Calculated properties

orthorhombic SmNiGa₂ [#65] by r2SCAN → elastic constant C<sub>11</sub> 191 GPa, elastic constant C<sub>12</sub> 56.8 GPa, elastic constant C<sub>13</sub> 56.2 GPa, elastic constant C<sub>22</sub> 209 GPa, elastic constant C<sub>23</sub> 65.5 GPa, elastic constant C<sub>33</sub> 160 GPa
LaCa<sub>2</sub>S<sub>3</sub> [P-3m1] by r2SCAN → B<sub>0</sub> 68 GPa
Pu<sub>3</sub>ScRb<sub>4</sub>Se<sub>8</sub> [R-3m] by r2SCAN+rVV10 → mean atomic volume 31 Å^3/atom
CuLaSe<sub>2</sub> [P2<sub>1</sub>/c] by r2SCAN+rVV10 → bulk-to-shear modulus ratio 2.65, speed of longitudinal sound waves 4.07 km s⁻¹, shear sound velocity 2.04 km s⁻¹, mean sound velocity v<sub>m</sub> 2.29 km s⁻¹, Θ<sub>D</sub> 238 K, minimum lattice thermal conductivity 0.55 W/m-K
V2AlN [P63/mmc] by r2SCAN → real part ε<sub>1</sub> of the complex permittivity for 633 nm light 4.6, ε<sub>2</sub> at 633 nm 20
ordered Na<sub>0.5</sub>Li<sub>0.5</sub>CeBr<sub>4</sub> [P2/m] by r2SCAN+U shifted to the HSE06 gap → lowest photon energy with direct absorption coefficient α<sub>dir</sub> ≥ 1 μm⁻¹ 5.65 eV, calculated absorption onset relative to the band gap 1.17 eV, lowest photon energy with direct absorption coefficient α<sub>dir</sub> ≥ 10 μm⁻¹ 6.60 eV, optical absorption coefficient for vertical transitions at a wavelength of 589 nm 0.00 per μm, limiting efficiency of a 0.5-micrometre-thick solar cell based on the direct absorption spectrum 0.0 %
Pd<sub>2</sub>Ni<sub>2</sub>TiZr<sub>2</sub>As<sub>4</sub> [Pm] by r2SCAN → mean atomic volume 17 Å^3/atom
ZnCuLa<sub>2</sub> [P4/mmm] by r2SCAN → bare plasma frequency ω<sub>pl</sub> 4.43 eV, root-mean-square Fermi velocity 4.08 ×10⁵ m/s, ρ<sub>0λ</sub> product 13.0 ×10⁻¹⁶ Ω m², smallest intraband plasma frequency 4.28 eV, ω<sub>p</sub>,max 4.50 eV, figure of merit ρλ along the optimal transport axis 12.2 ×10⁻¹⁶ Ω m²
CuPtSr [Imma] by r2SCAN → unscreened free-carrier plasma energy ħω_p 3.50 eV, unscreened plasma energy (minimum over polarisation directions) 3.40 eV, energy of the lowest plasmon mode 11.65 eV, plasmonic figure of merit −ε′/ε″ at 633 nm 0.26, opaque-surface solar absorptance α<sub>sol</sub> 41 %, daylight transmittance of a 10 nm film 29 %
Dy3InC [Pm-3m] by r2SCAN (remark: metallic, and in good metals electrons carry most of the heat) → bulk-to-shear modulus ratio 1.20, speed of longitudinal sound waves 4.54 km s⁻¹, shear sound velocity 2.85 km s⁻¹, mean sound velocity v<sub>m</sub> 3.14 km s⁻¹, Θ<sub>D</sub> 326 K, minimum lattice thermal conductivity 0.69 W/m-K
Sc3AgS [Pnma] by r2SCAN → Sc 3d PDOS at E<sub>F</sub> (states/eV/Sc atom) 0.80, Ag 4d PDOS at E<sub>F</sub> (states/eV/Ag atom) 0.047, S 3p PDOS at E<sub>F</sub> (states/eV/S atom) 0.035
ZnPd<sub>2</sub>Mo [P4/mmm] by r2SCAN → R(450 nm) 58 %, R(550 nm) 57 %, R(633 nm) 61 %, R(650 nm) 62 %
Ga<sub>4</sub>InCa [P6/mmm] by r2SCAN → density of states at the Fermi level 0.33 per eV per atom
LaSc5In6 [Immm] by r2SCAN → zz component of the La electric-field-gradient tensor in its principal axis system 2.07 ×10²¹ V/m², (V<sub>xx</sub> − V<sub>yy</sub>)/V<sub>zz</sub> at the La site 0.48, absolute value of the nuclear quadrupole coupling constant of lanthanum 10.3 MHz, highest nuclear quadrupole resonance frequency of lanthanum 2.16 MHz
MgCrVP<sub>2</sub>O<sub>8</sub>F<sub>2</sub> [P1] by r2SCAN+U → Weiss constant θ 6.4 K
CsRbPdSe2 [Imm2] by r2SCAN+rVV10 → electron effective mass along [100] 0.58 m_0, electron effective mass along [010] 0.78 m_0, electron effective mass along c 6.4 m_0
wurtzite InSb by GW (G0W0 from HSE06) → calculated direct band gap 0.39 eV, quasiparticle renormalization factor Z at the VBM 0.75, Z<sub>CBM</sub> 0.76 [experiment: InSb (zincblende, F-43m): band gap = 0.17 eV (300 K)]
PtNi<sub>2</sub>FeN [P4/mmm] by r2SCAN → (ρλ)_max (worst transport axis) 14.3 ×10⁻¹⁶ Ω m², spin polarization of the current 2 %
TaIn<sub>2</sub>Br<sub>6</sub> [P-1] by HSE06 → calculated direct band gap 1.30 eV
anatase HfO2 [I41/amd] by r2SCAN → formation energy per atom -3.8 eV atom⁻¹ [experiment: HfO2 (monoclinic, P21/c): formation enthalpy = -1113 kJ/mol (298 K)]
Ba2IrPdIn4 [Amm2] by r2SCAN → average Ba Bader charge 1.21 e, average Ir Bader charge -1.42 e, average Pd Bader charge -1.01 e, average In Bader charge 0.00 e
Ni<sub>2</sub>Lu<sub>7</sub>Te<sub>2</sub> [Imm2] by r2SCAN (remark: metallic, and in good metals electrons carry most of the heat) → bulk-to-shear modulus ratio 1.88, speed of longitudinal sound waves 3.45 km s⁻¹, shear sound velocity 1.92 km s⁻¹, mean sound velocity v<sub>m</sub> 2.14 km s⁻¹, Θ<sub>D</sub> 220 K, minimum lattice thermal conductivity 0.48 W/m-K
Ni<sub>2</sub>FeV<sub>3</sub>P<sub>6</sub>O<sub>24</sub> [P1] by r2SCAN+U → zz component of the Fe electric-field-gradient tensor in its principal axis system 1.28 ×10²¹ V/m², (V<sub>xx</sub> − V<sub>yy</sub>)/V<sub>zz</sub> at the Fe site 0.23
Cr<sub>8</sub>Cu<sub>3</sub>GeS<sub>16</sub> [R3m] by r2SCAN → average Bader volume per Cu atom 13.7 Å³, average Bader volume per Cr atom 9.6 Å³, average Bader volume per Ge atom 14.0 Å³, average Bader volume per S atom 22.2 Å³
Ga<sub>4</sub>Au<sub>6</sub>La [P-6m2] by r2SCAN → zz component of the La electric-field-gradient tensor in its principal axis system -5.59 ×10²¹ V/m², (V<sub>xx</sub> − V<sub>yy</sub>)/V<sub>zz</sub> at the La site 0.00, absolute value of the nuclear quadrupole coupling constant of lanthanum 27.9 MHz, highest nuclear quadrupole resonance frequency of lanthanum 5.97 MHz
Ru<sub>4</sub>MnVSi<sub>2</sub> [R-3m] by r2SCAN → elastic constant C<sub>11</sub> 436 GPa, elastic constant C<sub>12</sub> 177 GPa, elastic constant C<sub>13</sub> 177 GPa, elastic constant C<sub>33</sub> 425 GPa, elastic constant C<sub>44</sub> 124 GPa, elastic constant C<sub>14</sub> -4.3 GPa
Bi2(SO4)3 [C2/c] by r2SCAN → number of 6s electrons per bismuth atom in filled states 1.9, centroid of the occupied Bi 6s PDOS (E<sub>VBM</sub> = 0) -7.86 eV, number of 6p electrons per bismuth atom in filled states 1.1, centroid of the occupied Bi 6p PDOS (E<sub>VBM</sub> = 0) -5.06 eV, number of 3p electrons per sulfur atom in filled states 1.2, centroid of the occupied S 3p PDOS (E<sub>VBM</sub> = 0) -6.05 eV
C<sub>14</sub>H<sub>14</sub>CuIN<sub>2</sub>O<sub>2</sub> [Pc] by r2SCAN+rVV10 shifted to the HSE06 gap → n<sub>∞</sub> 1.96, high-frequency dielectric constant 3.84, refractive index at 589 nm 1.95, Δn (long-wavelength limit) 0.220, birefringence (λ = 589 nm) 0.273, lowest photon energy with direct absorption coefficient α<sub>dir</sub> ≥ 1 μm⁻¹ 1.67 eV
Rh<sub>2</sub>NiV [R-3m] by r2SCAN → normalized volume derivative of the magnetic moment, (V/M)(dM/dV) 11.1, inverse volume compressibility 237 GPa
CaB2S4 [Cc] by r2SCAN → elastic constant C<sub>46</sub> 1.7 GPa
AlGa<sub>4</sub>Zn [C2/c] by r2SCAN → zz component of the Zn electric-field-gradient tensor in its principal axis system 3.37 ×10²¹ V/m², (V<sub>xx</sub> − V<sub>yy</sub>)/V<sub>zz</sub> at the Zn site 0.41, absolute value of the nuclear quadrupole coupling constant of zinc 9.96 MHz, highest nuclear quadrupole resonance frequency of zinc 2.89 MHz, zz component of the Al electric-field-gradient tensor in its principal axis system -0.86 ×10²¹ V/m², (V<sub>xx</sub> − V<sub>yy</sub>)/V<sub>zz</sub> at the Al site 0.49
Pt<sub>3</sub>CaAs [I4mm] by r2SCAN → imaginary part of the interband dielectric function at 0.5 eV 68, imaginary part of the interband dielectric function at 0.75 eV 41, imaginary part of the interband dielectric function at 1 eV 24, imaginary part of the interband dielectric function at 1.25 eV 26, imaginary part of the interband dielectric function at 1.5 eV 29, imaginary part of the interband dielectric function at 2 eV 19